Calculated properties

1. InGaZnO4 in a low-density amorphous state at 5.53 g/cm³, Zn atom (neighbours O at 1.90, 1.94, 2.03 and 2.09 Å; nearest metal In at 2.92 Å; 4.38 Å from the defect) at an O vacancy holding one H (charge 0; as H on metal; the missing O was bonded to 2 In, 1 Ga and 1 Zn; nearest metals Zn at 1.6 Å, In at 2.1 Å, In at 2.7 Å, Ga at 3.2 Å and Zn at 3.5 Å): r2SCAN meta-GGA (remark: not checked against measurements; a learned potential made the glass; the isotropic part lacks core polarization; this form is never the stable one in HSE06) ⁶⁷Zn isotropic hyperfine parameter A_iso 6.8 MHz, smallest-magnitude principal value of the ⁶⁷Zn hyperfine tensor 6.3 MHz, principal ⁶⁷Zn HFCC (middle in magnitude) 6.3 MHz, principal ⁶⁷Zn hyperfine coupling constant of largest magnitude 7.8 MHz
2. reaction Rh(CH2CHCHCH2)Cp(g) + 5/11 (CH3)3CNH2(g) → Rh(s) + 57/22 CH2CHCHCH2(g) + 5/11 HCN(g): ωB97M(2) with measured sublimation enthalpies (remark: the same calculation in ωB97M-V missed its lab check) ΔH_rxn(298 K) 2.00 eV